formula & symmetry & case & method & remark & result \\
\hline
tetragonal LaPd2Ge2 & I4/mmm, #139 & -1.5% uniaxial strain along [001] & optB88-vdW & - & density of states within about 0.2 eV of the Fermi level 0.522 states/eV per atom; energy relative to the unstrained cell 1.001 meV/atom; uniaxial stress, positive in tension -1.182 GPa \\
orthorhombic TiNbO4 & Cmmm, #65 & - & LDA & - & density of states within about 0.2 eV of the Fermi level 0.593 states/eV per atom \\
Fe7Ir & P-6m2 & at 4 GPa & LDA & - & density of states within about 0.2 eV of the Fermi level 1.178 states/eV per atom \\
HfTaSi2 & R-3m & +2% uniaxial strain along [11-20], other dimensions held & GGA-PBEsol & - & density of states within about 0.2 eV of the Fermi level 0.549 states/eV per atom; mean Fermi velocity 4.686 10⁵ m/s; energy relative to the unstrained cell 4.781 meV/atom; uniaxial stress, positive in tension 4.435 GPa \\
A15 Nb3Sb & - & - & r2SCAN+rVV10 & doubtful & density of states within about 0.2 eV of the Fermi level 0.417 states/eV per atom \\
TiTa2NbC4 & Cm & +1.5% biaxial strain in the (010) plane & GGA-PBE & - & density of states within about 0.2 eV of the Fermi level 0.321 states/eV per atom; energy relative to the unstrained cell 9.786 meV/atom; mean in-plane stress, positive in tension 9.236 GPa \\
PtAg3 & P2/m & on the lattice of PtCu3 & optB88-vdW & - & density of states within about 0.2 eV of the Fermi level 0.274 states/eV per atom; mean Fermi velocity 9.233 10⁵ m/s \\
HgIn & R-3m & - & GGA-PBEsol & - & density of states within about 0.2 eV of the Fermi level 0.442 states/eV per atom; mean Fermi velocity 11.91 10⁵ m/s \\
orthorhombic ScTaB2 & Pmn21, #31 & - & LDA & - & density of states within about 0.2 eV of the Fermi level 0.518 states/eV per atom \\
rhombohedral Mn2NiCu & R3m, #160 & - & rev-vdW-DF2 & - & density of states within about 0.2 eV of the Fermi level 1.232 states/eV per atom; mean Fermi velocity 2.448 10⁵ m/s \\
Ti3Nb2Ru5 & P2/m & +1.6% uniaxial strain along [100], other dimensions held & SCAN & - & density of states within about 0.2 eV of the Fermi level 0.659 states/eV per atom \\
rhombohedral HfVCSi & R3m, #160 & at 20 GPa & WC & doubtful: the smearing may have much effect on the result & density of states within about 0.2 eV of the Fermi level 0.737 states/eV per atom; mean Fermi velocity 2.726 10⁵ m/s; largest spin moment on one atom 0.000 μB \\